According to DFT-PBEsol, Pb2Hf2CGe3 (space group Pmm2, #25) has an average DOS within approximately ±0.2 eV of the Fermi level of 0.576 states/eV per atom. At the DFT-HSE06 level, NiFe3 (space group P63/mmc, #194) (remark: not the ground state) shows an average DOS within approximately ±0.2 eV of the Fermi level of 0.467 states/eV per atom, a near-EF spin polarization of -46.08 % and a max. atomic spin moment ms of 3.255 Bohr magnetons. According to DFT-r2SCAN, VRu2Si (space group Fm-3m) (remark: not the ground state) has an average DOS within approximately ±0.2 eV of the Fermi level of 0.549 states/eV per atom, a Fermi-surface average of vF of 2.125 10⁵ m/s, a near-EF spin polarization of 99.59 % and a max. atomic spin moment ms of 1.045 Bohr magnetons. As measured, unstrained RuO2 (P42/mnm) has a plasma energy of 5.22 eV (Drude term of Drude-Lorentz fit, bulk). According to DFT-r2SCAN, RuO2 (space group P42/mnm) (+2% biaxial strain in the (110) plane) has an average DOS within approximately ±0.2 eV of the Fermi level of 0.512 states/eV per atom, a free-carrier plasma energy averaged over all directions of 3.330 eV, a product of resistivity and electron mean free path, averaged over directions of 14.76 10⁻¹⁶ Ω m², a strain energy of 17.12 meV/atom and a mean in-plane stress (negative in compression) of 12.71 GPa. At the DFT-HSE06 level, Pd2ZrAg (space group P4/mmm, #123) shows an average DOS within approximately ±0.2 eV of the Fermi level of 0.278 states/eV per atom and a Fermi-surface average of vF of 6.981 10⁵ m/s. According to LAK, NiMn (space group P-6m2, #187) (remark: not the ground state; doubtful) has an average DOS within approximately ±0.2 eV of the Fermi level of 1.416 states/eV per atom and a Fermi-surface average of vF of 2.760 10⁵ m/s. At the DFT-PBEsol level, SnAu2Sb (space group R-3m, #166) shows an average DOS within approximately ±0.2 eV of the Fermi level of 0.463 states/eV per atom, a Fermi-surface average of vF of 10.17 10⁵ m/s, a Hill shear modulus of 16.69 GPa, an isotropic Young's modulus in the Voigt–Reuss–Hill (VRH) scheme of 47.18 GPa, an elastic stiffness constant C11 of 119.5 GPa and an elastic stiffness constant C12 of 69.50 GPa. According to r²SCAN-L, GaMo2 (space group I4/mmm, #139) has an average DOS within approximately ±0.2 eV of the Fermi level of 0.854 states/eV per atom and a Fermi-surface average of vF of 3.368 10⁵ m/s. According to r²SCAN+SOC, LaTiPd2 (space group P4/mmm) has an average DOS within approximately ±0.2 eV of the Fermi level of 0.777 states/eV per atom and a Fermi-surface average of vF of 4.180 10⁵ m/s. According to DFT-PBEsol, Ga2Ni2RuCuTa2 (space group C222, #21) has an average DOS within approximately ±0.2 eV of the Fermi level of 0.508 states/eV per atom, a Hill shear modulus of 60.83 GPa, an isotropic Young's modulus in the Voigt–Reuss–Hill (VRH) scheme of 166.5 GPa, a Voigt-Reuss-Hill Poisson ratio ν_VRH of 0.368, a polycrystalline longitudinal sound velocity of 4.932 km s⁻¹ and an isotropic aggregate VS of 2.252 km s⁻¹. According to WC, IrSe2 (iridium diselenide) (space group P42/mnm, #136) has an average DOS within approximately ±0.2 eV of the Fermi level of 1.120 states/eV per atom. According to DFT-r2SCAN, TiMoPtAl (space group Pmmm) has an average DOS within approximately ±0.2 eV of the Fermi level of 0.806 states/eV per atom, a Fermi-surface average of vF of 3.291 10⁵ m/s, a free-carrier plasma energy averaged over all directions of 4.686 eV and a product of resistivity and electron mean free path, averaged over directions of 9.294 10⁻¹⁶ Ω m². According to DFT-HSE06, LiTa2 (space group P21/m, #11) (at 5 GPa) has an average DOS within approximately ±0.2 eV of the Fermi level of 0.760 states/eV per atom. According to DFT (LDA), Pt2TaSSe5 (space group P3m1, #156) (-1.6% biaxial strain in the (0001) plane) has an average DOS within approximately ±0.2 eV of the Fermi level of 0.259 states/eV per atom. According to DFT-r2SCAN, CrB-type PdZr has an average DOS within approximately ±0.2 eV of the Fermi level of 0.563 states/eV per atom, a Fermi-surface average of vF of 3.606 10⁵ m/s, a Hill shear modulus of 36.89 GPa, an isotropic Young's modulus in the Voigt–Reuss–Hill (VRH) scheme of 102.2 GPa, a Voigt-Reuss-Hill Poisson ratio ν_VRH of 0.385 and a polycrystalline longitudinal sound velocity of 4.780 km s⁻¹. According to TASK, NiCrBaAs2 (space group I-4m2, #119) (remark: doubtful) has an average DOS within approximately ±0.2 eV of the Fermi level of 0.457 states/eV per atom, a near-EF spin polarization of 99.66 % and a max. atomic spin moment ms of 3.387 Bohr magnetons. According to DFT-r2SCAN, In2Au3Mg (space group P-3m1, #164) (on the lattice of MgRh3In2) has an average DOS within approximately ±0.2 eV of the Fermi level of 0.261 states/eV per atom, a free-carrier plasma energy averaged over all directions of 8.392 eV, an intraband plasma frequency ωp (E ∥ ab) of 8.412 eV, a free-carrier plasma energy in the c direction of 8.351 eV, a product of resistivity and electron mean free path, averaged over directions of 9.569 10⁻¹⁶ Ω m² and a ρ0λ within the basal plane of 9.518 10⁻¹⁶ Ω m². According to optB88-vdW, In2Co2LaB (space group P4/mmm, #123) has an average DOS within approximately ±0.2 eV of the Fermi level of 0.628 states/eV per atom, a near-EF spin polarization of 18.65 % and a max. atomic spin moment ms of 0.642 Bohr magnetons. At the BLYP level, Cu5Ge (space group C2/m, #12) shows an average DOS within approximately ±0.2 eV of the Fermi level of 0.321 states/eV per atom. According to DFT-r2SCAN, In5PdCa (space group P4/mmm, #123) has an average DOS within approximately ±0.2 eV of the Fermi level of 0.344 states/eV per atom. At the v2-sregTM level, TiZrSi (space group I4/mmm, #139) (-1.2% biaxial strain in the (001) plane) shows an average DOS within approximately ±0.2 eV of the Fermi level of 0.891 states/eV per atom. At the DFT-r2SCAN level, RhPdO2 (space group R-3m) (-3% uniaxial strain along [11-20]) shows an average DOS within approximately ±0.2 eV of the Fermi level of 0.143 states/eV per atom, a strain energy of 5.105 meV/atom and a uniaxial stress σ (positive in tension) of -4.776 GPa. According to DFT-HSE06, rutile-type tungsten dioxide has an average DOS within approximately ±0.2 eV of the Fermi level of 0.217 states/eV per atom. According to PBEsol+SOC, NiPd2CoFe2 (space group P4mm, #99) has an average DOS within approximately ±0.2 eV of the Fermi level of 1.046 states/eV per atom, a max. atomic spin moment ms of 2.905 Bohr magnetons and a highest atom-resolved orbital moment mL in absolute value of 0.099 Bohr magnetons.